Simulation summary

Within SCAN, Mo₆SiGe in Pm3̄ (1 + 1 superlattice) is found to have a density of states N(E) averaged over approximately E_F ± 0.4 eV of 0.439 states/eV per atom.
MgGeO₃ in Cm was studied in SevenNet-l3i5 (machine-learned potential), where its formation energy equals -1.93 eV atom⁻¹. In the lab, MgGeO3 (phase not stated) shows a formation enthalpy of -1208.3 kJ/mol (298 K).